compound  case  method  remark  result
hydroxylated α-cristobalite SiO2(101) with 4.9 single silanols per nm²  reaction O-Sn(NMe2)3* + O3 → O-Sn(NMe2)2(NMeCH2-OOOH)* (oxidant's insertion; following O-H* + Sn(NMe2)4 → O-Sn(NMe2)3* + HNMe2; the grafted Sn is bonded to one O of the surface), 1.63 nm² surface cell  r2SCAN+rVV10  -  q_B(reacting C, TS) 0.38 e; q_B(reacting H, TS) 0.32 e
clean W(110)  reaction Ru(tmm)(CO)3 → C7H5O3Ru* + H* (by C-H scission; Ru(tmm)(CO)3 = tricarbonyl(trimethylenemethane)ruthenium), 1.13 nm² supercell  r2SCAN+rVV10  -  QTAIM charge of the reacting C atom at the transition state -0.63 e; QTAIM charge of the reacting H atom at the transition state -0.18 e
bare Cu(111)  reaction Hf(OtBu)4 → C16H35HfO4* + H* (by C-H scission; Hf(OtBu)4 = tetrakis(tert-butoxo)hafnium) at a full inhibitor layer of 3-hexyne (bound by hexyne → C6H9* + ½ H2; 2.7 per nm²), 1.48 nm² cell  r2SCAN+rVV10  the inhibitors move aside, over an unknown barrier  QTAIM charge of the reacting C atom at the transition state -0.18 e; QTAIM charge of the reacting H atom at the transition state -0.14 e
clean Ru(0001)  reaction Ru(dmbd)(CO)3 → C9H9O3Ru* + H* (by C-H scission; Ru(dmbd)(CO)3 = tricarbonyl(2,3-dimethylbutadiene)ruthenium) at a full inhibitor layer of 3-hexyne (bound by hexyne → C6H9* + ½ H2; 3.2 per nm²), 1.57 nm² supercell  r2SCAN+rVV10  the inhibitors move aside, over an unknown barrier  QTAIM charge of the reacting C atom at the transition state -0.09 e; QTAIM charge of the reacting H atom at the transition state -0.17 e